{"compound": "clean (0001) surface of cobalt", "system": "surface Co atom (bonded to 9 Co, and to I of the adsorbate; level with the adsorbate-free surface's top heavy atom; one of 6 alike) beside reacted SiH2I2 (split into SiH (on Co), H (on Co) and 2 × I (on Co)), at a coverage of 1.19/nm²", "method": "RPBE ΔSCF on r2SCAN+rVV10 geometries", "remark": "its lab check passed, but had no case like this; its calibration, in a metal, may not carry over; other products may be lower; about the mean of a spin-split line", "Co 2p3/2 core-level binding energy relative to E_F (calibrated against one experimental peak) [eV]": 778.14}